Calculated properties

formula; symmetry; case; method; remark; result
monoclinic HfO2; No. 14; Sn–Sr complex (Sn_Hf–Sr_Hf), charge -1, spin 1/2, about C1 symmetry, nucleus: O with 1 O at 2.12 Å and 3 Hf at 2.14 to 2.19 Å, with the most spin; DD-PBE0 on HSE06 geometries; this charge is never the stable one; "a_iso(¹⁷O) -69.3 MHz; anisotropic part b of the ¹⁷O hyperfine interaction (A∥ = a_iso + 2b) -85.3 MHz; ¹⁷O quadrupolar coupling constant CQ -7.87 MHz; Voronoi spin population of the atom 0.521 electrons"
sapphire (Al2O3); -; Hf–vacancy complex (Hf_Al–V_O), charge -2, spin 1/2, about C1 symmetry, nucleus: O with 4 Al at 1.86 to 2.03 Å, 3.39 Å from the atom with the most spin; r²SCAN on HSE06 geometries; in a test radical the isotropic part was over 25% off the all-electron value; "a_iso(¹⁷O) -51.1 MHz; anisotropic part b of the ¹⁷O hyperfine interaction (A∥ = a_iso + 2b) -5.15 MHz"